When Au6Pd2V (#12) is calculated with DFT (r2SCAN), the d ln M/d ln V is 0.52 and the bulk modulus (K) is 154 GPa.
We ran r2SCAN+rVV10 shifted to the HSE06 gap on Ga4InS7 (#31) and found that its calculated optical absorption onset relative to E_g is 0.05 eV, its lowest photon energy with direct absorption coefficient α_dir ≥ 10 μm⁻¹ is 2.80 eV, its coefficient of direct absorption for 589 nm light is 3.1 per μm and its ideal solar cell efficiency for a 0.5 μm thick absorber with direct absorption only is 24.4 %.
When Al4AgCu3Ca2 (#115) is calculated with DFT (r2SCAN), the ε_2^inter(3 eV) is 4.6 and the ε_2^inter(5 eV) is 5.2.
When Sn2Ti4N (#55) is calculated with DFT (r2SCAN), the reflectivity at 450 nm is 47 %, the reflectivity at 550 nm is 50 %, the reflectivity at 633 nm is 52 % and the reflectivity at 650 nm is 53 %.
When Rh3RbCs2F12 (#166) is calculated with DFT (r2SCAN), the m_h* (ab plane) is 7.5 m_e and the effective mass of holes in the c direction is 40 m_e.
When CdRb3F6 (#14) is calculated with hybrid DFT (HSE06), the calculated band-gap energy is 0.42 eV.
When Sr6CdSnB6O18 (#148) is calculated with hybrid DFT (HSE06), the calculated direct gap E_g^dir is 5.70 eV, the calculated energy gap including spin-orbit interaction is 5.58 eV and the calculated minimum direct band gap with spin-orbit coupling is 5.70 eV.
We ran DFT (r2SCAN) on CaLaZn (I4mm) and found that its bulk elastic modulus is 30 GPa.